Computed values

| Compound | Symmetry | Case | Method | Remark | Result |
|---|---|---|---|---|---|
| gaseous HfCpBr⁻ | - | doublet, anion of: bromo(cyclopentadienyl)hafnium | ωB97X-D3(BJ) | - | net Hirshfeld charge on the Hf atom -0.09 e; charge on the Cp moiety from Hirshfeld population analysis -0.52 e; net Hirshfeld charge on the Br atom -0.40 e; Hirshfeld atomic spin population of hafnium 0.79; cyclopentadienyl ligand spin population from Hirshfeld analysis 0.21; Hirshfeld atomic spin population of bromine 0.00 |
| the aqueous cleavage of the Ti-N bond of Ti(OH)3-NHTi(OH)3 (a cluster model of the oxidised surface of a nitride of Ti) by HF2⁻ | - | 3 further explicit waters, etchant at 1 mol/L, a path on which the metal first binds the new group | r2SCAN-D4/SMD//B3LYP-D4 | this method missed its lab check; the metal has fewer neighbors than in many solids, so may react far more easily than its film; the metal may hold too few waters; ωB97M-V's barriers on metals are below measured ones; forms with a further bridge, which can be much lower, were left out | Δ‡G at 25 °C (greatest increase from the reactants or any preceding local minimum) 29.8 kJ mol⁻¹; decadic logarithm of the Eyring–Polanyi rate per bond in s⁻¹ at 25 °C with etchant at 1 mol dm⁻³ 7.6 |
| bare Ru(0001) | - | (cyclopentadienyl)tris(dimethylamido)hafnium adsorbed on a full inhibitor layer of benzaldehyde (bound by benzaldehyde → C7H5O* + ½ H2; 2.5 per nm²), less one molecule per cell,, 1.57 nm² cell, gas at 10 Pa | transition-state theory on r2SCAN+rVV10 | not checked against measurements; with estimated vibrations | log10(equilibrium coverage) of the molecularly adsorbed species at 250 °C, as a fraction of sites and with reactions neglected -4.6 |
| β-Ga2O3 | #12 | germanium–vacancy defect pair (Ge_Ga–V_O), charge +1, on the O site with 3 Ga at 1.84 to 1.94 Å and the Ga site with 4 O at 1.84 to 1.87 Å, atom: Ge with 3 O at 1.82 to 1.85 Å and 1 Ga at 2.58 Å, part of the defect | r2SCAN | - | Ge Bader charge q (ground state) 1.53 e |
| the first intermediate in the aqueous cleavage of the Si-C bond of SiF3-CH3 (a cluster model of a low-k organosilicate) by water (helped by ethylenediamine) | - | 3 further explicit waters, etchant at 1 mol/L, associative path; at this point: adduct | ωB97M-V/SMD//B3LYP-D4 | - | Wiberg bond order between the central Si and the leaving C 0.77; IAO atomic charge at the Si centre 1.90 e; IAO partial charge of the leaving carbon atom -0.94 e; new-bond Si–O Wiberg index 0.70 |
| gaseous Ir(MeCp)2 | - | name: bis(methylcyclopentadienyl)iridium | ωB97M-V without VV10//ωB97X-D3(BJ) | - | electric dipole moment 0.57 D |
| hydroxylated α-Al2O3 (0001) facet with bridge-bonded OH at a surface concentration of 15.3/nm² | - | adsorbed product of the step O-H* + HfBr4 → O-HfBr3* + HBr, coverage 0.73 × 10¹⁴ cm⁻² | r2SCAN on r2SCAN+rVV10 geometries | the product may have lower forms | adsorbate-induced vacuum level shift relative to the adsorbate-free surface 1.63 eV |
| otherwise H-covered Si(001)-2×1 | - | reaction B(CH3)3(g) → B(CH3)2* + CH3* (dissociative adsorption) at the two atoms of one dimer (bare Si and bare Si), 2.36 nm² cell | transition-state theory on r2SCAN+rVV10 | this method missed its lab check on barriers | log10 of the first-order rate constant in s⁻¹ for barrier crossing from the adsorbed state at 800 °C 11.6; log10 of the first-order rate constant in s⁻¹ for barrier crossing from the adsorbed state at 1000 °C 11.6 |